1T-hafnium ditelluride, Zr dopant on a Hf site, 1 in 9
functional: SOGGA
electronic DOS in a window of about ±0.4 eV centered on the Fermi energy: 0.283 states/eV per atom

tetragonal MnCoSi2 in No. 123
functional: rSCAN
electronic DOS in a window of about ±0.4 eV centered on the Fermi energy: 0.278 states/eV per atom